Computed values

BaGe₂P₂ [P4₂mc], V_Ge center, Wyckoff 4e, x = 0.17, y = 0.5, z = 0.62 by r²SCAN with HSE06 band edges -> E(2+/+) - E_VBM 0.26 eV, E_CBM - E(2+/+) 0.99 eV, E(+/0) - E_VBM 0.35 eV, E_CBM - E(+/0) 0.90 eV
wurtzite GaN, V_Ga–Al_Ga pair by DFT-HSE06 -> E(2-/3-) - E_VBM 2.22 eV, E_CBM - E(2-/3-) 0.98 eV
BiRhS [P213], As on S's site by DFT-HSE06 -> E(0/-) - E_VBM 0.00 eV, E_CBM - E(0/-) 0.94 eV
Ge₄SSe₃ [P1̄], La_Ge center, lattice site 2i, frac. coords [0.24, 0.87, 0.38] by DFT-HSE06 (remark: further charges may be stable) -> E(+/0) - E_VBM 1.45 eV, E_CBM - E(+/0) 0.01 eV
As₃Ge₂PZn₂ [C2], vanadium atom occupying a zinc lattice site by DFT-HSE06 -> E(+/0) - E_VBM 0.62 eV, E_CBM - E(+/0) 0.73 eV
m-HfO₂, Ti_Hf–C_O pair by DFT-HSE06 (remark: some electrons of C_O–Ti_Hf(-3) may be the host's own) -> E(2-/3-) - E_VBM 5.01 eV, E_CBM - E(2-/3-) 0.68 eV
B₅NaO₉Pb [P2₁/c], Fe_Na center by DFT-HSE06 -> E(2+/+) - E_VBM 0.99 eV, E_CBM - E(2+/+) 4.95 eV, E(+/0) - E_VBM 4.23 eV, E_CBM - E(+/0) 1.71 eV, E(0/2-) - E_VBM 5.26 eV, E_CBM - E(0/2-) 0.69 eV
As₄Si₂Sr₃ [C2/c], Hᵢ center by DFT-HSE06 -> E(+/-) - E_VBM 1.05 eV, E_CBM - E(+/-) 0.45 eV
BaMo₄O₁₆P₂ [I4̄2m], Nb_Mo center by DD-RSH-CAM -> E(+/0) - E_VBM 1.32 eV, E_CBM - E(+/0) 3.14 eV, E(0/-) - E_VBM 3.50 eV, E_CBM - E(0/-) 0.96 eV
α-Al₂O₃ [R3̄c], Cuᵢ–Ga_Al pair by DFT-HSE06 (remark: the host may rearrange around Ga_Al–Cu_i(-1)) -> E(+/-) - E_VBM 6.43 eV, E_CBM - E(+/-) 1.68 eV
DyMoO4Cl [C2/m], O vacancy, site 4i at 0.46 0 0.2 by r²SCAN with HSE06 band edges (remark: further charges may be stable; 4f levels left out) -> E(2+/+) - E_VBM 2.40 eV, E_CBM - E(2+/+) 1.40 eV, E(+/0) - E_VBM 3.15 eV, E_CBM - E(+/0) 0.65 eV
2H-MoS2 [P63/mmc], F on S's site next to N on S's site by DFT-HSE06 -> E(0/-) - E_VBM 1.11 eV, E_CBM - E(0/-) 0.32 eV